DFT results

[DFT (r2SCAN)] WMoN in Imma: electronic density of states near the Fermi level (within about 0.2 eV) = 0.478 states/eV per atom
[DFT (LDA)] TiVSiGe in Pmm2, biaxial ε_∥ = +1.2%, (001) plane: electronic density of states near the Fermi level (within about 0.2 eV) = 0.650 states/eV per atom
[DFT (r2SCAN)] L10 AgAu in P4/mmm, +1% uniaxial strain along [100]: electronic density of states near the Fermi level (within about 0.2 eV) = 0.272 states/eV per atom, ⟨v_F⟩ = 12.90 10⁵ m/s, elastic strain energy = 0.299 meV/atom, tension-positive uniaxial stress = 0.531 GPa
[DFT-PBE] barium monosilicide in Cmcm: electronic density of states near the Fermi level (within about 0.2 eV) = 0.326 states/eV per atom
[DFT (r2SCAN)] Hf3TiN2 in Amm2, uniaxial strain ∥ [001]: +2.4%: electronic density of states near the Fermi level (within about 0.2 eV) = 0.410 states/eV per atom
[PBE+D4] AgGaSSe in P3m1: electronic density of states near the Fermi level (within about 0.2 eV) = 0.551 states/eV per atom
[WC] TaNbW2 in F-43m: electronic density of states near the Fermi level (within about 0.2 eV) = 0.652 states/eV per atom, ⟨v_F⟩ = 7.231 10⁵ m/s
[revPBE] Rb4VS4 in P-43m: electronic density of states near the Fermi level (within about 0.2 eV) = 0.588 states/eV per atom, spin polarization near the Fermi level = 100 %, largest single-site spin moment (m_max) = 0.949 Bohr magnetons
[PBE+D3(BJ)] copper(II) selenide in P4/nmm: electronic density of states near the Fermi level (within about 0.2 eV) = 0.680 states/eV per atom, ⟨v_F⟩ = 4.742 10⁵ m/s
[SCAN] WMo2 in P-3m1, -1% biaxial strain in the (0001) plane: electronic density of states near the Fermi level (within about 0.2 eV) = 0.492 states/eV per atom, ⟨v_F⟩ = 8.287 10⁵ m/s, ⟨σ_∥⟩ (tension positive) = -4.892 GPa
[vdW-DF-cx] TiNbN2 in C2/m, uniaxial strain ∥ [010]: +1.5%: electronic density of states near the Fermi level (within about 0.2 eV) = 0.407 states/eV per atom
[optB88-vdW] Ni2Zn2SbAs in P4mm, -0.5% uniaxial strain along [001]: electronic density of states near the Fermi level (within about 0.2 eV) = 0.445 states/eV per atom
[DFT-PBE] Zr3Cu4Ge2 in P-62m, uniaxial strain ∥ [1-100]: +2%: electronic density of states near the Fermi level (within about 0.2 eV) = 0.388 states/eV per atom
[DFT-PBEsol] NiRu in P4/mmm: electronic density of states near the Fermi level (within about 0.2 eV) = 1.358 states/eV per atom, ⟨v_F⟩ = 3.737 10⁵ m/s
[LAK] HfVO4 in P4/mmm: electronic density of states near the Fermi level (within about 0.2 eV) = 0.091 states/eV per atom, spin polarization near the Fermi level = 99.35 %, largest single-site spin moment (m_max) = 1.103 Bohr magnetons
[DFT-PBEsol] PtCoGeSi in P21/m: electronic density of states near the Fermi level (within about 0.2 eV) = 0.209 states/eV per atom